DFT results

DFT-LDA gives a neutral Ga vacancy in GaAlPAs in Pmm2 (32-atom cell, from the pure elements) (remark: doubtful: it includes the strain energy of another functional's geometry) a defect formation energy of 4.24 eV. rVV10 gives a substitutional As impurity at the Se site (next to 3 Mo) in hexagonal MoWSe₄ in P6̄m2 (site fraction 1/16) an a-axis lattice constant of 3.360 Å, a c of 13.03 Å, an average bond length at the dopant site (3 nearest neighbors) of 2.581 Å and a change in average atomic volume of -0.513 %. SCAN gives a neutral Ta interstitial in monoclinic TaLaBa₂O₆ in C2/m (30-atom supercell) (remark: doubtful) a net μ_spin per cell of 3 μ_B and a maximum atom-resolved spin moment of 1.430 μ_B. GGA-PBE gives a neutral Mo interstitial in Mo3ReS6Se2 in Cm (24-atom cell, from the pure elements) (remark: doubtful: it includes the strain energy of another functional's geometry) a defect formation energy of 1.56 eV. MACE-MPA-0 (machine-learned potential) predicts that rhombohedral Ta₇HfC₅ in R3m has an average volume per atom of 13.2 Å3/atom. DFT-LDA predicts that alpha-AgF2 in Pbca has an electronic density of states near the Fermi level (within about 0.4 eV) of 0.560 states/eV per atom. PET-OMAD-S (machine-learned potential) gives a neutral P-on-As antisite in rhombohedral Ga₂In₂P₃As in R3m (pure-element reservoirs, 32-atom supercell) a defect formation energy of -0.19 eV. r2SCAN+D3(BJ) gives a substitutional Hg impurity at the Ga site (site 2 of 2) in gamma-gallium selenide in R3m (site fraction 1/14) (remark: doubtful: it includes the strain energy of another functional's geometry) a substitution energy E_sub of 1.48 eV.